DFT results

When layered hexagonal ScN (-3% uniaxial strain along [0001]) is calculated with r2SCAN meta-GGA (remark: doubtful: it includes the strain energy of another functional's geometry), the strain energy is 22.41 meV atom⁻¹.
We ran r2SCAN meta-GGA on hexagonal Ir3LaGe2 [P6/mmm] (+3% uniaxial strain along [1-100]) and found that its lowest optical-branch frequency at the BZ center (negative for an imaginary mode) is 47.92 cm-1.
We ran SevenNet-0 (machine-learned potential) on W2MoGeSi5 [Cm] (+1.5% uniaxial strain along [001]) and found that its strain energy is 1.355 meV atom⁻¹ and its uniaxial stress (tension positive) is 2.058 GPa.
As measured, ZnO (P63mc) has a density of 5.606 g/cm³ (bulk). We ran rev-vdW-DF2 on hexagonal ZnO [P6_3/mmc] (remark: doubtful) and found that its density is 4.676 g/cc and its unit cell dimension c is 6.229 angstrom.